Calculated properties

At the HSE06-D3(BJ)//r2SCAN+rVV10 level, the reaction SiH4(g) → SiH3* + H* (dissociative adsorption; SiH3 goes to the Ga adatom and H to the Ga rest atom) at an adatom and the nearest rest atom (bare Ga and bare Ga) on clean GaN(0001)-2×2 with Ga adatoms (1.05 nm² cell) (remark: r2SCAN+rVV10 missed its lab check on barriers; other bonds change too; the product isn't quite the equation's) shows a barrier for the reverse reaction of 1.20 eV.

At the r2SCAN-D4//ωB97X-D3(BJ) level, the BH⁻ + O dissociation channel of electron attachment to an isolated B(O)H molecule (remark: not checked against measurements) shows a thermochemical onset at 0 K of 9.32 eV.

At the ωB97M-V//ωB97X-D3(BJ) level, gaseous SbO2(OH) (name: hydroxodioxoantimony) shows an O(2p) character of the hole left by vertical ionisation of 96 % and a r.m.s. radius of the orbital that loses an electron on vertical ionisation of 1.2 Å.

At the B2GP-PLYP-D3(BJ)//ωB97X-D3(BJ) level, the gas-phase dissociative ionization e⁻ + APTES → Si(OEt)3⁺ + NH2CH2CH2CH2 + 2 e⁻ (parent molecule: (3-aminopropyl)triethoxysilane) (remark: not checked against measurements) shows a thermochemical onset at 0 K of 9.68 eV.

At the LAK on r2SCAN geometries level, a Zn atom (bonded to 4 O; 3.52 Å from the defect) at an O vacancy (charge 0; the missing O was bonded to 3 Ga; nearest metals Ga at 1.4 Å, Ga at 1.5 Å, Ga at 2.1 Å, Ga at 3.2 Å and Ga at 3.3 Å) in a-GaZnO (Ga:Zn = 5:1) (remark: such values missed their lab check; a learned potential made the glass; the sign means little, as η is near 1) shows a nuclear quadrupole coupling constant C_Q of ⁶⁷Zn of 21.0 MHz.

According to HSE06 on r2SCAN+rVV10 geometries, layered hexagonal GaN doped with 33.3 cat% Sc, held flat (clamped to the wurtzite phase's (0001) plane at -2% biaxial strain, one quasi-random Ga32Sc16N48 cell) (remark: this method missed its lab check) has a theoretical band-gap energy (counting any defect levels) of 3.5 eV.

According to optB88-vdW//rev-vdW-DF2, the surface reaction SiFI* → SiI* + F* on the Ni-terminated δ-Ni2Si(100) surface (axes b < a < c) (remark: not checked against measurements; an adsorbate has partly split; a bond is so stretched that an adsorbate may be little more than its pieces) has a ΔE_rxn (species adsorbed separately) of 0.76 eV.

At the rev-vdW-DF2 level, Ru3 cluster adsorbed on monolayer MoS2 (lowest form found, unreacted with the surface) (remark: the same calculation in r2SCAN+rVV10 missed its lab check; rests on an intact structure that is metastable against reacting with the surface) shows an E_detach (one atom to an isolated adatom) of 1.98 eV.

According to transition-state theory on rev-vdW-DF2//r2SCAN+rVV10, MoCl5 adsorbed on a full inhibitor layer of pyridine (bound by pyridine → C5H4N* + ½ H2; 4.7 per nm²), less one molecule per cell, on bare W(110) surface (1.48 nm² cell) (remark: not checked against measurements; the inhibitors move aside, over an unknown barrier; with estimated vibrations) has an E_a(molecular desorption, 400 °C) in the Arrhenius rate law of 4.10 eV, a log10 k_des (k_des in s⁻¹) for desorption of the intact molecule at 250 °C of -20.8, a log10 k_des (k_des in s⁻¹) for desorption of the intact molecule at 400 °C of -12.0 and a log10 k_des (k_des in s⁻¹) for desorption of the intact molecule at 550 °C of -6.4.

According to optB88-vdW//rev-vdW-DF2, the reaction Co(iPr-amd)2* → Co(CH3CH(CH2)NC(CH3)NCH(CH3)CH3)(iPr-amd)* + H* on Co(0001) (iPr-amd: N,N'-diisopropylacetamidinate) (remark: this method puts whole depositions too far uphill) has a ΔE_rxn (species adsorbed separately) of -0.36 eV.

According to transition-state theory on ωB97M-V//PBE0-D3(BJ), the gas-phase reaction Nb(OEt)5 + NH3 → Nb(NH2)(OEt)4 + EtOH (remark: not checked against measurements; the saddle lies below the separated products; the barrier from the reactants' complex may be much higher) has a log10(k′/s⁻¹), with k′ the pseudo-first-order rate constant at 100 Pa co-reactant and 200 °C of -0.6, a log10(k′/s⁻¹), with k′ the pseudo-first-order rate constant at 100 Pa co-reactant and 300 °C of -0.2 and a log10(k′/s⁻¹), with k′ the pseudo-first-order rate constant at 100 Pa co-reactant and 400 °C of 0.2.

At the ωB97M(2)//PBE0-D3(BJ) level, the gas-phase reaction ZrBr2 → ZrBr + Br (remark: not checked against measurements; a ground state's spin is unsure; spin-orbit coupling is treated only roughly) shows a bond dissociation energy at 298 K (as an enthalpy) of 463.6 kJ mol⁻¹.

According to dielectric-dependent range-separated hybrid r2SCAN, the intralayer S interstitial in freestanding monolayer 2H-WS2 under 2% biaxial compressive strain (remark: a further charge may be stable; a charge is only barely stable) has a preferred charge state when the Fermi level lies at the middle of the band gap of 0.00 e, a highest stable charge state of 2 e and a most negative stable charge state of -1 e.

According to rev-vdW-DF2, BC(ads) on Si-terminated WSi2(112), tetragonal phase (remark: this method missed its lab check) has a formation energy referenced to gas-phase BH3, CH4 and H2 of 0.82 eV.

At the r2SCAN ΔSCF on r2SCAN+rVV10 geometries level, a surface O atom (bonded to 4 La; 1.0 Å below the adsorbate-free surface's top heavy atom) beside the adsorbed product of the step SiMe3(NMe2) → SiMe3* + NMe2* on hexagonal La2O3 with a bare (0001) surface (coverage 0.83 per nm²) (remark: its lab check passed, but had no case like this; the substrate's O line converged slowly; the product may have lower forms; a little less sure, as it converged slowly) shows an O 1s CLS relative to the substrate component of -0.20 eV and a relaxation contribution to the O 1s chemical shift with respect to the substrate peak of 0.12 eV.

According to ωB97M-V/C-PCM//B3LYP-D4, Ge-H oxidation of the Ge model cluster GeH2(GeH3)-H by HO2⁻(aq) (3 further explicit waters, etchant at 1 mol/L, one-step oxidation) (remark: this method missed its lab check; probably too high, as this functional overestimates saddles with a long O-O bond) has a free-energy barrier from the separated reactants for formation of the Ge–O and H–O bonds with cleavage of the Ge–H and O–O bonds at 25 °C of 152.5 kJ mol⁻¹.

At the HSE06 level, Al on Si's site in 4H-SiC (P63mc) (in its lowest form at each charge) (remark: not checked against measurements) shows a ΔE_f (q = -1, E_F = E_VBM) at a hydrostatic volume change ΔV/V_0 = -1.5% of 82 meV, a ΔE_f (q = -1, E_F = E_VBM) at a hydrostatic volume change ΔV/V_0 = +1.5% of -81 meV, an E_form(ε_biax = -2%) − E_form(ε_biax = 0), (001) plane, q = -1, E_F = E_V of 119 meV, an E_form(ε_biax = +2%) − E_form(ε_biax = 0), (001) plane, q = -1, E_F = E_V of -294 meV, a ΔE_form (-1% strain, uniaxial stress ∥ [100], q = -1, E_F at VBM, most stable orientation) of -29 meV and a ΔE_form (+1% strain, uniaxial stress ∥ [100], q = -1, E_F at VBM, most stable orientation) of -77 meV.

According to B2GP-PLYP-D3(BJ)//ωB97X-D3(BJ), gaseous Ir(O2CH)2 (name: bis(formato)iridium) (remark: not checked against measurements; a ground state's spin is unsure) has an EA (adiabatic) of 1.59 eV.

At the ωB97M(2)//PBE0-D3(BJ) level, the gas-phase reaction TiCp(NMe2)3 + HF → TiCpF(NMe2)2 + HNMe2 (remark: not checked against measurements) shows a heat of reaction at 298 K (ΔH, negative if exothermic) of -104.4 kJ mol⁻¹.

According to r2SCAN, the 24 Zn atoms in low-density amorphous InGaZnO4 (5.53 g/cm³) (defect-free, quenched sample 6) (remark: not checked against measurements; a learned potential made the glass) has an initial-state σ(ΔE_B) of Zn 1s across atoms of 0.31 eV, a most negative initial-state Zn 1s XPS chemical shift from the mean binding energy of -0.68 eV and a maximum initial-state Zn 1s binding-energy shift relative to the mean over these atoms of 0.53 eV.

According to PBEsol on r2SCAN+rVV10 geometries, V/N co-substituted rutile TiO2 (1 Ti-site V and 1 O-site N per 8 f.u.) (lowest arrangement found, stress-free, space group Cm, the ideal rutile cell's axes a ≤ b) (remark: not checked against measurements) has an average Born effective charge of O along the a axis of -3.06 e, a mean oxygen dynamical effective charge along the b axis of -3.06 e, an average c-axis Born charge of oxygen of -3.69 e, an average Born effective charge of N along the a axis of -2.39 e, a mean nitrogen dynamical effective charge along the b axis of -2.39 e and an average c-axis Born charge of nitrogen of -3.53 e.

According to PBEsol on HSE06 geometries, the (Si_Hf–O_i) defect complex in monoclinic HfO2 (charge +1, spin 1/2, about C1 symmetry, nucleus: Si with 6 O at 1.72 to 1.88 Å, part of the defect, 1.83 Å from the atom with the most spin) (remark: the isotropic part lacks core polarization) has an isotropic hyperfine constant a(²⁹Si) of 16.5 MHz and a b(²⁹Si) (A∥ = a + 2b) of -0.43 MHz.

According to rev-vdW-DF2, the dissociation of adsorbed SiCl into adsorbed Cl and Si on Cu(111) (remark: this method missed its lab check) has a reaction barrier measured from the adsorbed reactant of 0.59 eV.

According to r2SCAN, the N_O defect in a-In-Ga-Zn-O with a cation ratio of In:Ga:Zn = 3:1:1 (at an O site originally bonded to Ga at 2.00 Å, In at 2.19 Å, In at 2.32 Å, In at 2.34 Å) (remark: a learned potential made the glass; not checked against measurements, and a related check on crystals missed; one site in one model) has a V_O filling energy per ½N2 (charge 0 vacant, -1 occupied, ε_F at the CBM, negative if energy is released) of -0.11 eV and a V_O filling energy per ½N2 (charge +2 vacant, -1 occupied, ε_F at the CBM, negative if energy is released) of 0.95 eV.

According to r2SCAN+rVV10, a C atom (in C4H9S; bonded to 2 H, C and S) of reacted BuSH (split into C4H9S (on Ru) and H (on Ru)) on clean RuAl(110) (coverage 1.00 per nm²) (remark: other products may be lower) has a distance from C to its nearest bonded H neighbour of 1.09 Å, a max. C-H bond distance of 1.10 Å, an interatomic distance between bonded C atoms of 1.53 Å, a C–S bond length of 1.86 Å and a Δz above the uppermost heavy atom of the adsorbate-free surface of 2.9 Å.

At the rev-vdW-DF2//r2SCAN+rVV10 level, the reaction NH3(g) → NH2* + H* (dissociative adsorption; NH2 goes to the Ga atom and H to the N atom) at two bonded surface atoms (bare Ga and bare N) on clean GaN(10-10), with one Al atom in the nearest like top site that isn't bonded to the site (1.32 nm² cell) (remark: r2SCAN+rVV10 missed its lab check on barriers; a higher saddle may lie on the way) shows a saddle-point energy relative to the separated reactants of -0.67 eV and a barrier for the reverse reaction of 1.27 eV.

At the r2SCAN+rVV10//rev-vdW-DF2 level, an adlayer of IrCp on Al/Ir-terminated IrAl(110) (1.79 nm² cell) (remark: not checked against measurements) shows an E_form per adsorbate (mean, 0.6 nm⁻², reference states Ir(s), CH4(g), H2(g)) of 5.90 eV, an E_form per adsorbate (mean, 1.1 nm⁻², reference states Ir(s), CH4(g), H2(g)) of 6.01 eV, an E_form per adsorbate (mean, 1.7 nm⁻², reference states Ir(s), CH4(g), H2(g)) of 6.05 eV, an E_form per adsorbate (mean, 2.2 nm⁻², reference states Ir(s), CH4(g), H2(g)) of 6.09 eV, an E_form per adsorbate (mean, 2.8 nm⁻², reference states Ir(s), CH4(g), H2(g)) of 6.11 eV and an E_form per adsorbate (mean, 3.4 nm⁻², reference states Ir(s), CH4(g), H2(g)) of 6.17 eV.

At the rev-vdW-DF2//r2SCAN+rVV10 level, the etch step (*O)2SiF2 + H2O(g) → (*O)SiF2(OH) + *OH (H2O breaking the Si-O back bond) on hydroxylated α-quartz SiO2(0001) with 9.7 geminal silanols per nm² (1.44 nm² cell) (remark: r2SCAN+rVV10 missed its lab check on barriers) shows an intrinsic activation energy (relative to the adsorbed reactant) of 1.37 eV, a transition-state energy vs. reactants at infinite separation of 0.71 eV and a reverse activation barrier, E_a,rev of 0.97 eV.

According to r2SCAN-D4//ωB97X-D3(BJ), the gas-phase dissociative electron attachment e⁻ + ZrCl4(NMe3) → ZrCl3(NMe3)⁻ + Cl (remark: not checked against measurements; a ground state's spin is unsure) has a thermochemical onset at 0 K of 4.13 eV.

At the scalar-relativistic Hartree-Fock level, the Rh + Xe system (two neutral atoms in free space) (lowest electronic state found, spin-unrestricted) (remark: unlike r2SCAN's) shows a net unpaired electron count at an internuclear distance of 0.35 Å of 3, a net unpaired electron count at an internuclear distance of 0.4 Å of 3, a net unpaired electron count at an internuclear distance of 0.45 Å of 3, a net unpaired electron count at an internuclear distance of 2.4 Å of 3 and a net unpaired electron count at an internuclear distance of 2.6 Å of 3.

According to PBE0-D3(BJ)//ωB97X-D3(BJ), the product complex of the gas-phase ligand exchange Al(C2H5)3 + AlH3 → AlH(C2H5)2 + AlH2(C2H5) (singlet) (remark: not checked against measurements) has a ΔH(298 K) relative to separated reactants of -153.1 kJ mol⁻¹.

According to a collision-limit estimate on ωB97M-V//PBE0-D3(BJ), the gas-phase reaction W(CO)5(NCMe) → W(CO)5 + MeCN (NCMe: acetonitrile) (remark: not checked against measurements) has an upper bound on log10(k∞/s⁻¹) at 200 °C of 2.8, an upper bound on log10(k∞/s⁻¹) at 300 °C of 5.5 and an upper bound on log10(k∞/s⁻¹) at 400 °C of 7.4.